Calculated properties

| compound | case | functional | remark | result |
|---|---|---|---|---|
| freestanding HfO₂ membrane with (101) faces and 8 cation layers, derived from the polar oIII polymorph (Pca2_1) | top and bottom surfaces each with 1 NH replacing oxygen per 36 Å² cell, polar direction c | HSE06 on r²SCAN+rVV10 geometries | not checked against measurements; it may have no barrier to the lower form; sensitive to the arrangement of H; only metastable | E_vac(P+ face) − E_vac(P− face) -1.95 eV; IE shift vs. bare film (from bulk E_v, avg. of both faces) -0.54 eV |
| a free-standing (111) film of 5 cation layers cut from polar orthorhombic (Pca21) ZrO2 | polar axis c, with 2 H2O taken up on each face per 46 Å² cell | r²SCAN+rVV10 | not checked against measurements; it may have no barrier to the lower form; sensitive to the arrangement of H; only metastable | E_vac(P+ face) − E_vac(P− face) -1.28 eV; IE shift vs. bare film (from bulk E_v, avg. of both faces) -0.28 eV |
| freestanding Hf₀.₅Zr₀.₅O₂ membrane with (101) faces and 8 cation layers, derived from the polar oIII polymorph (Pca2_1) | spontaneous polarization along c, Hf and Zr on alternating atomic planes, positive surface decorated with F⁻ and negative surface with H⁺, each at 1 per 37 Å² | r²SCAN on r²SCAN+rVV10 geometries | not checked against measurements; sensitive to the arrangement of H | E_vac(P+ face) − E_vac(P− face) 0.85 eV |